Calculated properties

| Compound | System | Functional | Remark | Result |
|---|---|---|---|---|
| pristine Rh(111) | C atom (in C4CrO4; bonded to O and Cr, and to Rh of the surface; C-O 1.17 Å, C-Cr 2.02 Å, C-surface Rh 2.03 Å) of reacted Cr(CO)6 (split into C4CrO4 (on Rh) and 2 × CO (on Rh)), surface coverage 1.01 nm⁻² | r²SCAN ΔSCF on r²SCAN+rVV10 geometries | not checked against measurements; other products may be lower | C 1s CLS with the bare substrate's work function added, vs. gaseous Cr(CO)₆ (C site bonded to O and Cr) -3.37 eV; initial-state part of the C 1s shift (relative to C bonded to O and Cr in gaseous Cr(CO)6, after adding the adsorbate-free surface's work function) -0.44 eV; final-state (screening) part of the C 1s shift (relative to C bonded to O and Cr in gaseous Cr(CO)6, after adding the adsorbate-free surface's work function) -2.93 eV |
| bare β-Ga2O3(010) | C atom (in C4H10AlO; bonded to 3 H and Al) of reacted AlMe2(OiPr) (split into C4H10AlO (on Ga and O) and CH3 (on Ga)), coverage 0.73 per nm² | r²SCAN ΔSCF on r²SCAN+rVV10 geometries | not checked against measurements; the surface is metastable, as it has a lower form; other products may be lower | C 1s core-level shift with respect to C bound to 3 H and Al in gaseous dimethylaluminum isopropoxide -0.89 eV; initial-state part of the C 1s shift (relative to C bonded to 3 H and Al in gaseous AlMe2(OiPr)) 0.07 eV; screening contribution to the C 1s CLS vs. C bonded to 3 H and Al in gas-phase dimethylaluminum isopropoxide -0.96 eV |
| pristine Mo(110) | C atom (bonded to 3 H and C; one of 3 alike) of intact adsorbed (2,4-dimethylpentadienyl)(ethylcyclopentadienyl)ruthenium, surface coverage 0.89 nm⁻² | RPBE ΔSCF on r²SCAN+rVV10 geometries | not checked against measurements; partly dissociated, with a bond stretched by over 18%; the hole is probably overscreened in this small cell; a charge-transfer final state, so the main line may lie higher | core-level C 1s binding-energy shift (relative to C bonded to 3 H and C in gaseous Ru(EtCp)(dmpd), C-C 1.50 Å, after adding the adsorbate-free surface's work function) -0.10 eV |
| 4H-SiC | F_C–Al_Si complex, 4H polytype, charge 0, on the C site with 4 Si at 1.89 Å and the Si site with 4 C at 1.89 to 1.90 Å, atom: C with 3 Si at 1.85 to 1.86 Å and 1 Al at 1.93 Å, 1.9 Å from the defect | r²SCAN ΔSCF | such values missed their lab check | ΔEB(C 1s) relative to the same site in the perfect lattice -0.62 eV; C 1s BE shift referenced to the mean over C sites in the pristine host -0.59 eV; initial-state contribution to the C 1s core-level shift relative to the same site in the perfect crystal -0.67 eV; core-hole screening component of the carbon 1s XPS chemical shift vs. the same crystallographic site in the defect-free crystal 0.05 eV |
| Ru(0001), with a full layer of H in fcc hollows | C atom (in a molecule with no bond to the surface; bonded to H and 2 C; one of 5 alike) of intact adsorbed benzaldehyde, coverage 0.99 per nm² | r²SCAN ΔSCF on r²SCAN+rVV10 geometries | not checked against measurements; a charge-transfer final state, so the main line may lie higher | core-level C 1s binding-energy shift (relative to C bonded to H and 2 C in gaseous benzaldehyde, a mean over 5 such atoms, after adding the adsorbate-free surface's work function) -1.67 eV; final-state (screening) part of the C 1s shift (relative to C bonded to H and 2 C in gaseous benzaldehyde, a mean over 5 such atoms, after adding the adsorbate-free surface's work function) -1.92 eV |
| structurally distorted (100)-oriented cubic TaN with a bare surface | C atom (bonded to 3 H and O) of intact adsorbed SiMe3(OMe), surface coverage 0.65 nm⁻² | r²SCAN ΔSCF on r²SCAN+rVV10 geometries | not checked against measurements; the thin slab distorts; the surface is metastable, as it has a lower form; the slab is probably too thin, so it may be 0.4 eV off; at best metastable, as a reacted form is lower | core-level C 1s binding-energy shift (relative to C bonded to 3 H and O in gaseous SiMe3(OMe), after adding the adsorbate-free surface's work function) -1.21 eV; initial-state part of the C 1s shift (relative to C bonded to 3 H and O in gaseous SiMe3(OMe), after adding the adsorbate-free surface's work function) 1.24 eV; final-state (screening) part of the C 1s shift (relative to C bonded to 3 H and O in gaseous SiMe3(OMe), after adding the adsorbate-free surface's work function) -2.45 eV |
| hydroxyl-covered (0001) face of alpha-Al₂O₃ bearing 15.3 bridged OH groups per square nanometre | C atom (in C7H11NZr; bonded to H, 2 C and Zr; one of 5 alike) of the adsorbed product of the step O-H* + O-Zr(C5H5)(NMe2)2* → (O)2Zr(C5H5)(NMe2)* + HNMe2 (earlier: ZrCp(NMe2)3 binds at O-H and loses NMe2 as HNMe2), surface coverage 0.73 nm⁻² | r²SCAN ΔSCF on r²SCAN+rVV10 geometries | not checked against measurements; the product may have lower forms | core-level shift of C 1s relative to C bonded to H, 2 C and Zr in gaseous ZrCp(NMe2)3 -1.37 eV; initial-state part of the C 1s shift (relative to C bonded to H, 2 C and Zr in gaseous ZrCp(NMe2)3) -0.54 eV; final-state (screening) part of the C 1s shift (relative to C bonded to H, 2 C and Zr in gaseous ZrCp(NMe2)3) -0.83 eV |
| pristine Ir(111) | C atom (in C14H17Ru; bonded to H and C, and to 2 Ir of the surface) of reacted Ru(EtCp)2 (split into C14H17Ru (on Ir) and H (on Ir)), surface coverage 0.98 nm⁻² | PBEsol ΔSCF on r²SCAN+rVV10 geometries | not checked against measurements; other products may be lower | core-level C 1s binding-energy shift (relative to C bonded to H, 2 C and Ru in gaseous Ru(EtCp)2, the lower in binding energy of 2 such, after adding the adsorbate-free surface's work function) -0.39 eV |